First-principles data

DFT-r2SCAN run on melt-quenched amorphous InGaZnO4 (quench rate 3 K/ps), Zn atom (bonded to 4 O; 3.40 Å from the defect) at interstitial H (charge -1; as H on metal; nearest metals Zn at 1.6 Å, Zn at 1.9 Å, In at 2.5 Å, Zn at 2.7 Å and In at 2.8 Å) (remark: such values missed their lab check; a learned potential made the glass; usually not the lowest form at this charge; includes a lasting rearrangement of the glass) finished: ⁶⁷Zn quadrupolar coupling constant C_Q = -23.0 MHz, EFG asymmetry parameter η = 0.14
HSE06 on r²SCAN geometries run on amorphous Ga-Zn oxide (Ga:Zn = 1:1), Zn atom (bonded to 4 O; 3.98 Å from the defect) at interstitial H (charge -1; as H on metal; nearest metals Zn at 1.7 Å, Zn at 1.9 Å, Ga at 2.4 Å, Ga at 3.2 Å and Zn at 3.3 Å) (remark: such values missed their lab check; a learned potential made the glass; usually not the lowest form at this charge) finished: ⁶⁷Zn quadrupolar coupling constant C_Q = 5.3 MHz
DFT-r2SCAN run on amorphous In-Ga-Zn oxide (In:Ga:Zn = 1:2:1), Zn atom (bonded to 3 O; to 4 O without the defect; 2.32 Å from the defect) at an O vacancy holding one H (charge -1; as H on metal; the missing O was bonded to 1 Ga and 3 Zn; nearest metals Zn at 1.7 Å, Zn at 1.8 Å, Zn at 2.3 Å, Ga at 2.8 Å and In at 3.5 Å) (remark: such values missed their lab check; a learned potential made the glass; metals trap two of the electrons, and in HSE06 such forms are almost never as stable as charge +1) finished: ⁶⁷Zn quadrupolar coupling constant C_Q = -50.8 MHz, EFG asymmetry parameter η = 0.87
HSE06 on r²SCAN geometries run on a-InGaZnO (In:Ga:Zn = 1:1:2), Zn atom (bonded to 4 O; 3.96 Å from the defect) at interstitial H (charge +1; as a hydroxyl; nearest metals Ga at 2.4 Å, Zn at 2.5 Å, Zn at 2.6 Å, Zn at 2.8 Å and Ga at 2.9 Å) (remark: such values missed their lab check; a learned potential made the glass) finished: ⁶⁷Zn quadrupolar coupling constant C_Q = -30.3 MHz
DFT-r2SCAN run on a-InGaZnO (In:Ga:Zn = 1:3:6), Zn atom (bonded to 3 O and 1 H; to 4 O without the defect; 1.88 Å from the defect) at an O vacancy holding one H (charge -1; as H on metal; the missing O was bonded to 1 Ga and 3 Zn; nearest metals Ga at 1.8 Å, Zn at 1.9 Å, Zn at 2.2 Å, Zn at 2.6 Å and Zn at 3.3 Å) (remark: such values missed their lab check; a learned potential made the glass; metals trap two of the electrons, and in HSE06 such forms are almost never as stable as charge +1; the sign means little, as η is near 1) finished: ⁶⁷Zn quadrupolar coupling constant C_Q = -22.4 MHz, EFG asymmetry parameter η = 0.95
HSE06 on r²SCAN geometries run on a-InGaZnO (In:Ga:Zn = 5:1:6), Zn atom (bonded to 4 O; 3.66 Å from the defect) at interstitial H (charge -1; as H on metal; nearest metals In at 2.1 Å, In at 2.2 Å, In at 2.2 Å, In at 2.9 Å and Zn at 2.9 Å) (remark: such values missed their lab check; a learned potential made the glass; usually not the lowest form at this charge) finished: ⁶⁷Zn quadrupolar coupling constant C_Q = -13.9 MHz
DFT-r2SCAN run on a-GaZnO (Ga:Zn = 1:5), Zn atom (bonded to 4 O; 3.75 Å from the defect) at an O vacancy (charge 0; the missing O was bonded to 4 Zn; nearest metals Zn at 1.6 Å, Zn at 1.7 Å, Zn at 1.7 Å, Zn at 1.9 Å and Zn at 3.7 Å) (remark: such values missed their lab check; a learned potential made the glass) finished: ⁶⁷Zn quadrupolar coupling constant C_Q = -15.2 MHz, EFG asymmetry parameter η = 0.73
HSE06 on r²SCAN geometries run on a-InGaZnO (In:Ga:Zn = 1:3:2), Zn atom (neighbours O at 1.84, 1.89 and 1.95 Å; nearest metal Ga at 2.91 Å; 2.4 Å from the defect) at an O vacancy (charge +2; the missing O was bonded to 1 Ga and 2 Zn; nearest metals Zn at 2.4 Å, Zn at 2.6 Å, Ga at 2.8 Å, Ga at 3.4 Å and Ga at 3.4 Å) (remark: such values missed their lab check; a learned potential made the glass) finished: ⁶⁷Zn quadrupolar coupling constant C_Q = 53.9 MHz, EFG asymmetry parameter η = 0.46
DFT-r2SCAN run on a-InGaZnO (In:Ga:Zn = 1:1:4), Zn atom (bonded to 4 O; to 5 O without the defect; 1.99 Å from the defect) at an O vacancy (charge +2; the missing O was bonded to 1 In and 3 Zn; nearest metals Zn at 2.0 Å, Zn at 2.3 Å, In at 2.4 Å, Zn at 2.6 Å and Zn at 3.3 Å) (remark: such values missed their lab check; a learned potential made the glass) finished: ⁶⁷Zn quadrupolar coupling constant C_Q = 14.4 MHz, EFG asymmetry parameter η = 0.89
DFT-r2SCAN run on a-InZnO (In:Zn = 1:3), Zn atom (bonded to 4 O; 3.44 Å from the defect) at an O vacancy holding one H (charge -1; as H on metal; the missing O was bonded to 2 In and 2 Zn; nearest metals Zn at 1.8 Å, In at 2.0 Å, In at 2.3 Å, Zn at 2.4 Å and Zn at 3.3 Å) (remark: such values missed their lab check; a learned potential made the glass; it may ionize in a larger cell; metals trap two of the electrons, and in HSE06 such forms are almost never as stable as charge +1) finished: ⁶⁷Zn quadrupolar coupling constant C_Q = -16.7 MHz, EFG asymmetry parameter η = 0.38
LAK on r²SCAN geometries run on a-InGaZnO (In:Ga:Zn = 1:4:1), Zn atom (bonded to 4 O; to 5 O without the defect; 2.92 Å from the defect) at interstitial H (charge -1; as a hydroxyl; nearest metals Ga at 2.6 Å, In at 2.7 Å, In at 2.8 Å, In at 2.9 Å and Zn at 2.9 Å) (remark: such values missed their lab check; a learned potential made the glass; metals trap two of the electrons, and in HSE06 such forms are almost never as stable as charge +1; includes a lasting rearrangement of the glass) finished: ⁶⁷Zn quadrupolar coupling constant C_Q = 21.6 MHz
LAK on r²SCAN geometries run on a-InGaZnO (In:Ga:Zn = 3:1:1), Zn atom (bonded to 5 O at 1.91 to 2.25 Å), defect-free, quenched sample 4 (remark: such values missed their lab check; a learned potential made the glass; the sign means little, as η is near 1) finished: ⁶⁷Zn quadrupolar coupling constant C_Q = 18.2 MHz
DFT-r2SCAN run on a-InGaZnO (In:Ga:Zn = 2:1:2), Zn atom (bonded to 4 O; 3.73 Å from the defect) at interstitial H (charge -1; as a hydroxyl; nearest metals Zn at 2.5 Å, In at 2.7 Å, Ga at 2.7 Å, Ga at 2.9 Å and Ga at 3.0 Å) (remark: such values missed their lab check; a learned potential made the glass; it may ionize in a larger cell; metals trap two of the electrons, and in HSE06 such forms are almost never as stable as charge +1; includes a lasting rearrangement of the glass; the sign means little, as η is near 1) finished: ⁶⁷Zn quadrupolar coupling constant C_Q = 18.4 MHz, EFG asymmetry parameter η = 0.98
HSE06 on r²SCAN geometries run on amorphous Ga-Zn oxide (Ga:Zn = 1:2), Zn atom (bonded to 4 O; 2.62 Å from the defect) at an O vacancy holding one H (charge -1; as H on metal; the missing O was bonded to 2 Ga and 2 Zn; nearest metals Ga at 1.8 Å, Zn at 2.6 Å, Zn at 2.8 Å, Zn at 3.3 Å and Zn at 3.4 Å) (remark: such values missed their lab check; a learned potential made the glass; metals trap two of the electrons, and in HSE06 such forms are almost never as stable as charge +1; includes a lasting rearrangement of the glass; the sign means little, as η is near 1) finished: ⁶⁷Zn quadrupolar coupling constant C_Q = -24.7 MHz
DFT-r2SCAN run on a-InZnO (In:Zn = 1:5), Zn atom (bonded to 5 O; 3.44 Å from the defect) at interstitial H (charge -1; as H on metal; nearest metals Zn at 1.7 Å, Zn at 1.9 Å, In at 2.5 Å, Zn at 2.6 Å and Zn at 2.7 Å) (remark: such values missed their lab check; a learned potential made the glass; usually not the lowest form at this charge) finished: ⁶⁷Zn quadrupolar coupling constant C_Q = 20.0 MHz, EFG asymmetry parameter η = 0.64
HSE06 on r²SCAN geometries run on amorphous In-Zn oxide (In:Zn = 1:2), Zn atom (bonded to 4 O; 2.58 Å from the defect) at interstitial H (charge +1; as a hydroxyl; nearest metals Zn at 2.4 Å, Zn at 2.6 Å, Zn at 2.6 Å, In at 2.7 Å and In at 2.8 Å) (remark: such values missed their lab check; a learned potential made the glass) finished: ⁶⁷Zn quadrupolar coupling constant C_Q = 19.1 MHz
DFT-r2SCAN run on a-InGaZnO (In:Ga:Zn = 4:2:3), Zn atom (bonded to 4 O at 1.90 to 2.04 Å), defect-free, quenched sample 6 (remark: such values missed their lab check; a learned potential made the glass) finished: ⁶⁷Zn quadrupolar coupling constant C_Q = 18.8 MHz, EFG asymmetry parameter η = 0.81
LAK on r²SCAN geometries run on a-InGaZnO (In:Ga:Zn = 5:1:3), Zn atom (bonded to 4 O; 3.64 Å from the defect) at an O vacancy holding two H (charge 0; as two H on metals; the missing O was bonded to 3 In and 1 Ga; nearest metals Ga at 1.9 Å, In at 2.3 Å, In at 2.3 Å, In at 2.4 Å and In at 3.5 Å) (remark: such values missed their lab check; a learned potential made the glass) finished: ⁶⁷Zn quadrupolar coupling constant C_Q = 26.8 MHz